Relaxed structures from a DFT study of these cases:
- a C vacancy with 2 N in place of 2 Si beside it near the interface of SiO2 on the polar faces of 4H-SiC
- a C vacancy near the interface of SiO2 on the polar faces of 4H-SiC

They can include metastable forms and reference structures, such as a clean host or a free molecule. Learned potentials proposed many of the starting structures, and made any amorphous part.

A periodic cell (C90H8N2O63Si118, charge -1, net moment 1 μB), relaxed in r2SCAN:
281
Lattice="11.0972 0 0 -0.4268 11.089 0 -0.8096 0.6209 25.9901" pbc="T T T"
C 4.04 4.645 0.514
C 3.149 7.641 0.641
C 4.921 1.641 0.662
C 0.952 5.314 0.746
C 6.136 6.877 0.721
C 8.254 9.046 0.72
C 10.83 0.129 0.782
C 7.941 1.056 0.762
C 1.866 2.395 0.777
C 9.992 3.064 0.803
C 7.012 3.904 0.8
C 9.165 6.082 0.831
C 0.163 8.306 0.824
C 5.286 9.83 0.803
C 2.3 10.577 0.778
Si 3.609 2.908 1.249
Si 2.735 5.867 1.187
Si 5.715 5.143 1.315
Si 7.013 10.337 1.3
Si 1.439 0.676 1.402
Si 6.577 2.189 1.377
Si 0.584 3.591 1.403
Si 8.717 4.332 1.412
Si 7.832 7.338 1.372
Si 4.856 8.101 1.356
Si 1.877 8.835 1.365
Si 9.962 9.517 1.4
Si 4.017 11.057 1.387
Si 9.612 1.381 1.521
Si -0.244 6.6 1.455
C 2.731 5.862 3.14
C 3.601 2.913 3.179
C 5.706 5.128 3.215
C 4.857 8.091 3.242
C 7.011 10.329 3.221
C 1.447 0.683 3.281
C 6.573 2.166 3.263
C 0.594 3.621 3.279
C 8.713 4.369 3.284
C -0.242 6.587 3.307
C 7.854 7.336 3.254
C 1.887 8.823 3.254
C 9.977 9.538 3.282
C 4.016 11.053 3.266
C 9.578 1.403 3.358
Si 2.316 4.144 3.835
Si 6.149 0.447 3.901
Si 3.164 1.193 3.882
Si 8.273 2.647 3.928
Si 5.29 3.403 3.869
Si 10.422 4.858 3.915
Si 7.418 5.61 3.878
Si 4.429 6.36 3.85
Si 1.477 7.091 3.875
Si 9.561 7.819 3.913
Si 6.571 8.589 3.87
Si 3.587 9.328 3.901
Si 0.598 10.041 3.907
Si 8.702 10.766 3.934
Si 0.188 1.907 3.951
C 2.312 4.151 5.735
C 6.146 0.439 5.797
C 3.161 1.193 5.781
C 0.177 1.905 5.827
C 8.266 2.644 5.812
C 5.291 3.401 5.767
C 10.417 4.864 5.79
C 7.425 5.612 5.765
C 4.436 6.367 5.754
C 1.472 7.097 5.769
C 9.565 7.822 5.792
C 6.57 8.585 5.772
C 3.589 9.334 5.799
C 0.6 10.043 5.799
C 8.696 10.768 5.816
Si 1.466 0.676 6.441
Si 9.551 1.408 6.434
Si 6.547 2.156 6.445
Si 3.582 2.923 6.394
Si 0.615 3.644 6.403
Si 8.704 4.375 6.41
Si 5.715 5.131 6.389
Si 2.74 5.864 6.399
Si -0.237 6.592 6.4
Si 7.847 7.341 6.395
Si 4.865 8.094 6.416
Si 1.89 8.821 6.43
Si 9.989 9.545 6.431
Si 4.015 11.065 6.449
Si 6.985 10.297 6.455
C 1.473 0.669 8.332
C 9.546 1.4 8.305
C 6.526 2.148 8.346
C 3.559 2.945 8.255
C 0.612 3.642 8.273
C 8.708 4.367 8.285
C 5.721 5.136 8.265
C 2.739 5.869 8.287
C -0.23 6.593 8.273
C 7.85 7.344 8.266
C 4.868 8.102 8.311
C 1.897 8.822 8.32
C 9.991 9.546 8.308
C 6.977 10.303 8.358
C 4.015 11.088 8.355
Si 1.883 2.418 8.928
Si 10.018 3.115 8.895
Si 6.972 3.864 8.889
Si 4.021 4.646 8.916
Si 1.042 5.354 8.931
Si 9.145 6.115 8.87
Si 6.15 6.857 8.924
Si 0.185 8.314 8.93
Si 8.273 9.057 8.938
Si -0.676 11.274 8.944
Si 7.833 0.949 8.997
Si 3.174 7.577 8.95
Si 5.248 9.839 9.013
Si 2.361 10.538 8.995
Si 4.773 1.762 9.074
C 9.157 6.09 10.72
C 1.939 2.394 10.812
C 10.066 3.079 10.754
C 6.975 3.848 10.75
C 4.076 4.615 10.807
C 1.063 5.326 10.829
C 6.169 6.857 10.811
C 3.191 7.533 10.846
C 0.19 8.293 10.807
C 8.27 9.03 10.817
C -0.623 11.258 10.824
C 7.892 0.882 10.917
C 2.505 10.472 10.92
C 5.135 9.835 10.953
Si 8.746 4.32 11.195
Si 3.725 2.836 11.337
Si 1.553 0.66 11.426
Si 5.785 5.129 11.439
Si -0.243 6.55 11.415
Si 7.887 7.292 11.428
Si 10.009 9.539 11.425
Si 9.627 1.418 11.534
Si 0.642 3.6 11.479
Si 2.784 5.806 11.469
Si 4.882 8.047 11.516
Si 1.913 8.761 11.46
Si 6.983 10.246 11.502
N 6.455 2.769 11.624
N 3.938 10.67 11.587
C 6.874 1.571 11.775
C 8.762 4.304 12.922
C 4.023 10.884 13.129
C 1.496 0.653 13.259
C 3.686 2.839 13.325
C 5.89 5.027 13.313
C -0.243 6.532 13.294
C 7.929 7.285 13.311
C 1.901 8.753 13.32
C 10.034 9.554 13.283
C 0.622 3.611 13.418
C 2.833 5.816 13.361
C 4.953 8.004 13.441
C 7.043 10.292 13.354
C 9.618 1.458 13.489
Si 6.159 0.624 13.638
Si 3.227 1.09 13.825
Si 5.55 3.21 13.902
Si 10.261 4.808 13.879
Si 7.695 5.461 13.855
Si 4.607 6.229 13.949
Si 1.461 7.028 13.907
Si 9.632 7.809 13.859
Si 0.644 10.019 13.886
Si 0.275 1.864 14.009
Si 2.352 4.12 13.987
Si 6.683 8.549 14
Si 3.595 9.179 14.022
Si 8.741 10.783 13.956
Si 8.401 2.949 14.153
C 8.904 4.579 15.243
O 5.995 0.502 15.348
H 1.282 7.068 15.352
O 3.075 0.909 15.474
O 9.593 7.944 15.49
O 0.702 10.187 15.531
O 5.493 3.545 15.568
O 2.134 4.371 15.627
O 4.804 6.112 15.582
O 7.038 8.546 15.632
O 8.768 10.52 15.587
O 0.55 1.654 15.666
O 3.353 8.907 15.652
Si 8.54 9.006 16.139
Si 1.65 0.51 16.171
H 8.938 4.708 16.319
Si 5.223 4.827 16.492
Si 6.181 0.736 16.926
H 10.438 1.678 17.084
Si 2.463 5.054 17.067
O 2.468 6.672 17.072
Si 3.09 8.176 17.09
O 7.447 1.714 17.22
O 3.939 4.517 17.443
O 6.327 5.219 17.612
O 4.888 1.443 17.65
O 8.85 8.958 17.702
O 6.008 10.37 17.651
O 4.536 8.112 17.799
O 1.349 11.466 17.78
O 10.008 1.466 17.925
O 2.074 9.015 18.045
Si 8.581 2.087 18.309
O 1.533 4.512 18.284
O 8.714 3.711 18.47
Si 5.612 9.059 18.524
O 8.975 6.437 18.646
Si 8.439 7.954 18.892
O 6.829 8.072 18.94
Si 1.524 10.276 18.897
Si 4.598 2.178 19.066
Si 5.916 4.991 19.199
O 3.039 2.568 19.273
O 5.545 3.431 19.372
Si 8.717 5.025 19.42
Si 1.914 3.659 19.623
O 0.101 10.025 19.627
O 8.139 1.403 19.719
H 4.867 5.885 19.68
O 4.978 9.568 19.914
O 7.255 5.202 20.094
O 2.57 10.589 20.119
O 5.012 1.128 20.217
O 0.564 2.941 20.169
O 9.102 8.523 20.244
O 9.828 4.815 20.574
Si 4.122 10.732 20.604
Si -0.983 9.665 20.773
O 2.429 4.631 20.854
Si 8.658 1.129 21.219
Si -0.502 3.552 21.241
O 9.232 10.937 21.259
O 9.533 2.426 21.676
O 1.049 6.674 21.759
O -0.212 9.016 22.051
O 7.352 0.922 22.185
Si 1.643 5.213 22.155
O 4.544 10.648 22.173
O 0.4 4.181 22.46
Si 0.199 7.631 22.751
Si 5.618 11.515 23.037
O 9.965 6.802 23.214
O 2.519 5.46 23.501
O 5.19 1.549 23.806
O 1.147 7.916 24.043
O 8.812 4.479 24.121
O 9.731 2.049 24.33
O 4.153 3.708 24.258
O 5.054 6.014 24.323
O 3.924 8.213 24.289
O 6.663 8.258 24.308
O 6.152 10.665 24.295
O 2.611 1.607 24.389
O 2.36 10.136 24.351
O 8.698 10.388 24.357
O -0.018 11.271 24.353
Si 9.579 5.893 24.488
Si 3.667 5.175 24.615
Si 4.081 2.204 24.76
Si 5.3 7.532 24.844
Si 2.424 8.58 24.781
Si 7.298 9.689 24.854
Si 1.483 11.344 24.925
Si 9.612 11.647 24.907
Si 8.771 3.139 25.066
O 7.414 2.161 25.349
O -0.107 5.677 25.304
O 8.541 6.785 25.371
H 0.973 3.025 25.672
H 6.231 4.507 25.696
H -0.666 8.882 25.719
H 4.449 10.465 25.7

A periodic cell (C90H8N2O63Si118), relaxed in r2SCAN:
281
Lattice="11.0972 0 0 -0.4268 11.089 0 -0.8096 0.6209 25.9901" pbc="T T T"
C 4.042 4.645 0.515
C 3.151 7.641 0.642
C 4.921 1.64 0.659
C 0.953 5.314 0.745
C 6.137 6.877 0.721
C 8.255 9.045 0.72
C 10.831 0.129 0.78
C 7.94 1.056 0.759
C 1.866 2.395 0.775
C 9.991 3.064 0.801
C 7.012 3.903 0.799
C 9.165 6.082 0.832
C 0.164 8.306 0.824
C 5.286 9.828 0.803
C 2.3 10.576 0.775
Si 3.61 2.907 1.243
Si 2.737 5.867 1.184
Si 5.717 5.143 1.312
Si 7.013 10.336 1.295
Si 1.439 0.676 1.397
Si 6.577 2.188 1.372
Si 0.584 3.591 1.399
Si 8.717 4.331 1.409
Si 7.833 7.337 1.371
Si 4.857 8.099 1.355
Si 1.878 8.835 1.361
Si 9.963 9.517 1.397
Si 4.017 11.056 1.381
Si 9.612 1.38 1.517
Si -0.244 6.6 1.452
C 2.734 5.861 3.141
C 3.601 2.912 3.176
C 5.708 5.128 3.215
C 4.858 8.09 3.245
C 7.011 10.329 3.219
C 1.446 0.682 3.279
C 6.572 2.165 3.26
C 0.594 3.621 3.278
C 8.713 4.369 3.284
C -0.241 6.586 3.307
C 7.854 7.336 3.256
C 1.888 8.823 3.253
C 9.977 9.538 3.281
C 4.015 11.051 3.263
C 9.578 1.402 3.357
Si 2.317 4.143 3.828
Si 4.432 6.358 3.85
Si 6.148 0.446 3.892
Si 3.163 1.192 3.874
Si 0.188 1.907 3.945
Si 8.273 2.647 3.921
Si 5.29 3.403 3.862
Si 10.422 4.858 3.91
Si 7.418 5.61 3.876
Si 1.478 7.09 3.869
Si 9.562 7.819 3.908
Si 6.571 8.59 3.867
Si 3.587 9.327 3.897
Si 0.598 10.04 3.902
Si 8.701 10.766 3.929
C 2.315 4.149 5.732
C 6.143 0.438 5.792
C 3.16 1.191 5.778
C 0.176 1.905 5.825
C 8.264 2.645 5.81
C 5.29 3.401 5.763
C 10.416 4.863 5.79
C 7.425 5.613 5.77
C 4.442 6.363 5.763
C 1.475 7.095 5.767
C 9.565 7.822 5.79
C 6.57 8.589 5.773
C 3.589 9.332 5.801
C 0.599 10.041 5.798
C 8.694 10.769 5.816
Si 1.465 0.673 6.431
Si 9.549 1.408 6.427
Si 6.544 2.156 6.426
Si 3.582 2.919 6.383
Si 0.617 3.644 6.39
Si 8.702 4.375 6.408
Si 5.722 5.122 6.393
Si 2.743 5.863 6.392
Si -0.235 6.593 6.39
Si 7.847 7.346 6.388
Si 4.867 8.093 6.413
Si 1.889 8.819 6.424
Si 9.987 9.544 6.424
Si 6.983 10.303 6.45
Si 4.013 11.064 6.44
C 1.47 0.665 8.328
C 9.54 1.403 8.304
C 6.514 2.144 8.324
C 3.559 2.937 8.251
C 0.618 3.644 8.263
C 8.707 4.367 8.294
C 5.733 5.117 8.286
C 2.742 5.866 8.284
C -0.227 6.595 8.265
C 7.848 7.355 8.263
C 4.872 8.1 8.316
C 1.896 8.82 8.323
C 9.986 9.547 8.307
C 6.971 10.318 8.367
C 4.011 11.088 8.356
Si 1.878 2.413 8.909
Si 10.029 3.118 8.876
Si 6.982 3.827 8.917
Si 4.018 4.638 8.903
Si 1.043 5.356 8.921
Si 9.147 6.13 8.853
Si 6.156 6.847 8.914
Si 3.174 7.575 8.943
Si 0.181 8.314 8.925
Si 8.264 9.075 8.932
Si -0.681 11.274 8.931
Si 7.817 0.976 8.994
Si 5.244 9.84 9.007
Si 2.358 10.534 8.991
Si 4.777 1.756 9.058
C 10.09 3.097 10.732
C 9.159 6.135 10.7
C 1.925 2.384 10.801
C 7.045 3.676 10.808
C 4.066 4.591 10.795
C 1.064 5.332 10.828
C 6.181 6.796 10.8
C 3.192 7.529 10.844
C 0.18 8.298 10.811
C 8.226 9.11 10.822
C -0.634 11.262 10.813
C 7.811 1.107 10.946
C 2.5 10.466 10.927
C 5.123 9.842 10.959
Si 8.774 4.347 11.137
Si 3.696 2.806 11.283
Si 1.541 0.652 11.416
Si 5.801 5.025 11.395
Si -0.247 6.553 11.417
Si 7.873 7.318 11.415
Si 9.994 9.551 11.416
Si 9.623 1.444 11.492
N 6.909 2.253 11.531
Si 0.644 3.605 11.462
Si 2.785 5.803 11.458
Si 4.89 8.023 11.503
Si 1.907 8.756 11.456
Si 6.921 10.374 11.483
N 3.935 10.652 11.599
C 8.8 4.344 12.854
C 6.728 2.189 13.097
C 4.024 10.87 13.157
C 1.499 0.642 13.253
C 3.669 2.829 13.317
C 5.855 5.059 13.252
C -0.258 6.516 13.317
C 7.92 7.264 13.305
C 1.887 8.741 13.319
C 10.025 9.546 13.278
C 7.039 10.269 13.347
C 0.614 3.598 13.407
C 2.82 5.812 13.357
C 4.944 8.004 13.432
C 9.639 1.445 13.459
Si 6.173 0.441 13.77
Si 3.218 1.075 13.833
Si 5.409 3.357 13.817
Si 7.675 5.425 13.814
Si 8.411 2.87 13.879
Si 10.245 4.779 13.882
Si 4.588 6.245 13.924
Si 1.448 7.019 13.918
Si 9.62 7.801 13.861
Si 0.637 10.009 13.885
Si 8.75 10.778 13.942
Si 0.287 1.852 14.005
Si 2.32 4.125 13.984
Si 6.68 8.513 13.987
Si 3.574 9.154 14.024
C 8.755 4.397 15.173
O 5.978 0.618 15.387
H 1.289 7.063 15.367
O 3.072 0.903 15.478
O 5.575 3.507 15.469
O 4.843 6.063 15.543
O 9.575 7.942 15.489
O 0.698 10.18 15.528
O 2.101 4.367 15.616
O 7.028 8.56 15.617
O 8.755 10.527 15.572
O 0.552 1.645 15.66
O 3.353 8.891 15.651
Si 8.532 9.013 16.137
Si 1.645 0.498 16.18
H 8.722 4.431 16.258
Si 5.256 4.771 16.445
Si 6.192 0.773 16.99
H 10.447 1.694 17.089
Si 2.487 5.026 17.056
O 2.532 6.642 17.061
Si 3.099 8.166 17.099
O 7.463 1.744 17.235
O 3.959 4.422 17.354
O 6.35 5.144 17.57
O 6.017 10.383 17.635
O 4.894 1.474 17.68
O 8.85 8.978 17.696
O 4.549 8.132 17.793
O 1.358 11.447 17.782
O 10.019 1.463 17.925
O 2.064 8.989 18.04
Si 8.607 2.103 18.33
O 1.567 4.512 18.285
O 8.748 3.726 18.476
Si 5.627 9.07 18.525
O 8.994 6.455 18.637
Si 8.452 7.968 18.891
O 6.84 8.074 18.916
Si 1.529 10.256 18.904
Si 4.585 2.193 19.109
Si 5.924 4.994 19.17
O 3.024 2.564 19.295
O 5.523 3.452 19.408
Si 8.733 5.048 19.422
Si 1.909 3.668 19.641
H 4.872 5.918 19.579
O 0.107 10.021 19.632
O 8.145 1.413 19.726
O 5.01 9.589 19.912
O 7.256 5.226 20.062
O 2.588 10.566 20.111
O 5.007 1.133 20.241
O 0.545 2.967 20.168
O 9.098 8.543 20.244
O 9.82 4.841 20.593
Si 4.132 10.728 20.619
Si -0.979 9.675 20.784
O 2.43 4.64 20.863
Si 8.661 1.139 21.232
Si -0.509 3.573 21.256
O 9.245 10.955 21.261
O 9.524 2.445 21.681
O 1.048 6.683 21.761
O -0.215 9.021 22.058
O 7.352 0.921 22.186
Si 1.645 5.226 22.166
O 4.553 10.634 22.182
O 0.402 4.192 22.469
Si 0.197 7.635 22.759
Si 5.622 11.514 23.047
O 9.963 6.805 23.215
O 2.522 5.472 23.507
O 5.187 1.55 23.8
O 1.144 7.919 24.049
O 8.813 4.479 24.119
O 9.729 2.046 24.326
O 4.148 3.708 24.253
O 5.059 6.013 24.324
O 3.924 8.21 24.288
O 6.663 8.26 24.305
O 2.364 10.136 24.349
O 6.156 10.67 24.306
O -0.017 11.27 24.349
O 2.609 1.608 24.386
O 8.7 10.385 24.354
Si 9.577 5.894 24.488
Si 3.671 5.177 24.617
Si 4.078 2.205 24.756
Si 5.303 7.531 24.842
Si 2.427 8.581 24.781
Si 7.302 9.687 24.854
Si 1.483 11.344 24.921
Si 9.612 11.646 24.904
Si 8.77 3.139 25.063
O 7.412 2.162 25.347
O -0.107 5.678 25.304
O 8.539 6.784 25.372
H 0.972 3.025 25.67
H 6.232 4.508 25.695
H -0.665 8.882 25.718
H 4.448 10.46 25.7

A periodic cell (C90H8N2O63Si118), relaxed in r2SCAN:
281
Lattice="11.0972 0 0 -0.4268 11.089 0 -0.8096 0.6209 25.9901" pbc="T T T"
C 4.04 4.639 0.517
C 3.149 7.635 0.644
C 4.92 1.635 0.664
C 0.951 5.307 0.749
C 6.135 6.87 0.723
C 8.252 9.041 0.72
C 10.829 0.124 0.783
C 7.94 1.049 0.765
C 1.865 2.389 0.781
C 9.991 3.057 0.805
C 7.011 3.897 0.803
C 9.164 6.076 0.834
C 0.162 8.3 0.828
C 5.286 9.824 0.805
C 2.299 10.571 0.78
Si 3.609 2.902 1.249
Si 2.734 5.861 1.187
Si 5.715 5.136 1.314
Si 7.012 10.331 1.3
Si 1.438 0.67 1.403
Si 6.576 2.182 1.377
Si 0.583 3.584 1.405
Si 8.716 4.324 1.413
Si 7.831 7.332 1.371
Si 4.855 8.094 1.356
Si 1.877 8.829 1.365
Si 9.96 9.511 1.399
Si 4.016 11.05 1.386
Si 9.612 1.374 1.522
Si -0.245 6.593 1.456
C 2.731 5.854 3.144
C 3.6 2.906 3.183
C 5.706 5.12 3.218
C 4.856 8.084 3.245
C 7.01 10.322 3.225
C 1.446 0.677 3.286
C 6.572 2.159 3.267
C 0.593 3.613 3.285
C 8.713 4.361 3.289
C -0.242 6.579 3.311
C 7.854 7.329 3.258
C 1.886 8.817 3.257
C 9.977 9.532 3.285
C 4.015 11.046 3.269
C 9.577 1.396 3.363
Si 2.316 4.137 3.835
Si 4.429 6.352 3.849
Si 6.148 0.44 3.899
Si 3.162 1.187 3.882
Si 8.272 2.639 3.928
Si 5.289 3.396 3.869
Si 10.422 4.851 3.916
Si 7.418 5.602 3.877
Si 1.477 7.083 3.874
Si 9.562 7.813 3.911
Si 6.57 8.582 3.868
Si 3.586 9.321 3.899
Si 0.598 10.035 3.907
Si 8.701 10.759 3.934
Si 0.186 1.9 3.954
C 2.312 4.142 5.741
C 6.145 0.432 5.802
C 3.16 1.187 5.787
C 0.174 1.897 5.837
C 8.265 2.636 5.819
C 5.291 3.394 5.773
C 10.417 4.855 5.797
C 7.425 5.604 5.769
C 4.436 6.358 5.758
C 1.473 7.089 5.772
C 9.566 7.815 5.794
C 6.57 8.578 5.774
C 3.589 9.327 5.802
C 0.601 10.037 5.803
C 8.695 10.761 5.822
Si 1.466 0.669 6.443
Si 9.547 1.399 6.439
Si 6.546 2.149 6.442
Si 3.581 2.915 6.394
Si 0.614 3.635 6.405
Si 8.703 4.366 6.411
Si 5.716 5.123 6.388
Si 2.74 5.856 6.398
Si -0.236 6.585 6.397
Si 7.848 7.334 6.389
Si 4.864 8.086 6.41
Si 1.89 8.813 6.427
Si 9.991 9.539 6.428
Si 4.014 11.057 6.446
Si 6.984 10.29 6.452
C 1.473 0.664 8.343
C 9.537 1.39 8.322
C 3.561 2.938 8.262
C 0.613 3.632 8.283
C 8.707 4.357 8.295
C 5.724 5.127 8.273
C 2.739 5.859 8.291
C -0.228 6.585 8.275
C 7.852 7.337 8.263
C 4.867 8.093 8.31
C 1.898 8.814 8.324
C 9.995 9.541 8.311
C 6.523 2.14 8.354
C 6.976 10.294 8.366
C 4.013 11.082 8.361
Si 1.888 2.412 8.935
Si 10.02 3.105 8.899
Si 6.971 3.854 8.896
Si 4.022 4.64 8.916
Si 1.043 5.345 8.93
Si 9.148 6.108 8.862
Si 6.153 6.853 8.913
Si 3.173 7.568 8.947
Si 0.186 8.306 8.927
Si 8.279 9.049 8.925
Si -0.677 11.269 8.947
Si 7.821 0.94 9.007
Si 5.245 9.827 9.003
Si 2.359 10.529 8.994
Si 4.774 1.753 9.066
C 9.161 6.083 10.714
C 1.96 2.39 10.832
C 10.067 3.068 10.764
C 6.972 3.836 10.771
C 4.082 4.609 10.816
C 1.064 5.316 10.836
C 6.175 6.86 10.803
C 3.189 7.52 10.849
C 0.191 8.284 10.811
C 8.285 9.019 10.806
C -0.625 11.258 10.836
C 5.133 9.818 10.946
C 2.504 10.461 10.926
C 7.864 0.867 10.954
Si 8.752 4.319 11.184
Si 3.767 2.816 11.331
Si 1.557 0.658 11.433
Si 5.785 5.142 11.428
Si -0.242 6.539 11.413
Si 7.895 7.285 11.413
Si 10.018 9.535 11.422
Si 9.614 1.412 11.54
Si 0.651 3.591 11.484
Si 2.785 5.795 11.469
Si 4.877 8.036 11.505
Si 1.911 8.749 11.459
Si 6.992 10.203 11.47
N 3.937 10.658 11.583
N 6.463 2.775 11.677
C 6.865 1.572 11.832
C 8.761 4.316 12.912
C 4.013 10.849 13.128
C 1.501 0.66 13.271
C 5.899 5.11 13.305
C -0.249 6.518 13.299
C 7.948 7.288 13.297
C 1.891 8.739 13.321
C 10.041 9.558 13.283
C 7.061 10.216 13.333
C 3.804 2.808 13.359
C 0.637 3.598 13.432
C 2.836 5.806 13.368
C 4.948 8.01 13.432
C 9.561 1.467 13.514
Si 6.176 0.406 13.595
Si 3.246 1.081 13.849
Si 7.71 5.497 13.843
Si 10.256 4.795 13.888
Si 1.454 7.013 13.912
Si 9.644 7.812 13.857
Si 0.649 10.018 13.893
Si 0.261 1.863 14.03
Si 5.634 3.388 13.958
Si 2.378 4.116 14.02
Si 4.594 6.264 13.955
Si 6.689 8.498 13.998
Si 3.577 9.152 14.022
Si 8.743 10.77 13.958
Si 8.31 2.985 14.112
O 6.008 0.667 15.244
C 8.843 4.558 15.237
H 1.273 7.056 15.356
O 3.079 0.888 15.49
O 9.599 7.935 15.486
O 0.695 10.186 15.537
O 5.512 3.652 15.609
O 2.147 4.372 15.648
O 4.799 6.18 15.586
O 7.044 8.514 15.626
O 3.346 8.92 15.65
O 8.744 10.506 15.582
O 0.552 1.653 15.676
Si 8.544 8.989 16.141
Si 1.644 0.504 16.188
H 8.854 4.677 16.316
Si 5.22 4.932 16.541
Si 6.19 0.785 16.874
H 10.461 1.723 17.105
Si 2.448 5.081 17.087
O 2.439 6.697 17.064
Si 3.073 8.194 17.096
O 7.48 1.722 17.169
O 3.937 4.59 17.47
O 5.973 10.378 17.51
O 4.913 1.49 17.609
O 6.32 5.327 17.653
O 8.872 8.965 17.696
O 4.523 8.125 17.791
O 1.338 11.478 17.792
O 10.016 1.494 17.933
O 2.062 9.036 18.042
Si 8.582 2.104 18.304
O 1.514 4.532 18.29
O 8.685 3.729 18.459
Si 5.612 9.098 18.464
O 8.964 6.45 18.639
Si 8.438 7.969 18.889
O 6.829 8.118 18.89
Si 1.516 10.288 18.913
Si 4.607 2.218 19.036
O 3.047 2.602 19.224
Si 5.924 5.035 19.24
O 5.563 3.465 19.332
Si 8.723 5.039 19.422
Si 1.914 3.671 19.622
O 0.097 10.031 19.64
O 8.123 1.404 19.699
H 4.872 5.905 19.755
O 5.011 9.655 19.843
O 7.272 5.221 20.122
O 2.577 10.604 20.115
O 5.004 1.173 20.191
O 0.577 2.932 20.168
O 9.088 8.534 20.244
O 9.854 4.818 20.547
Si 4.132 10.772 20.581
Si -0.992 9.671 20.784
O 2.432 4.637 20.852
Si 8.648 1.138 21.207
Si -0.493 3.552 21.233
O 9.222 10.947 21.251
O 9.524 2.438 21.651
O 1.047 6.677 21.759
O -0.226 9.014 22.057
O 4.556 10.662 22.142
O 7.347 0.938 22.175
Si 1.644 5.217 22.157
O 0.402 4.18 22.453
Si 0.195 7.629 22.756
Si 5.621 11.519 23.033
O 9.963 6.794 23.215
O 2.519 5.459 23.502
O 5.186 1.541 23.807
O 1.143 7.916 24.046
O 8.811 4.472 24.124
O 9.727 2.041 24.324
O 4.149 3.702 24.258
O 5.054 6.007 24.326
O 3.923 8.206 24.29
O 6.663 8.25 24.311
O 6.154 10.656 24.28
O 2.608 1.603 24.392
O 2.364 10.132 24.353
O 8.698 10.381 24.357
O -0.018 11.264 24.354
Si 9.577 5.887 24.491
Si 3.666 5.17 24.616
Si 4.078 2.198 24.761
Si 5.3 7.525 24.845
Si 2.424 8.575 24.781
Si 7.298 9.682 24.851
Si 1.481 11.338 24.926
Si 9.611 11.641 24.905
Si 8.77 3.131 25.066
O -0.107 5.669 25.307
O 7.414 2.152 25.353
O 8.541 6.778 25.375
H 0.972 3.02 25.676
H 6.231 4.5 25.699
H -0.667 8.875 25.722
H 4.449 10.459 25.702
